Q: What does r2SCAN+U give for spinel Cu₂GeO₄?
A: The net magnetic moment is 0.00 μB/atom.

Q: What does r2SCAN+rVV10 give for Sb₄Se₃S₃ (Pmc2₁)?
A: The net magnetic moment is 0.00 μB/atom.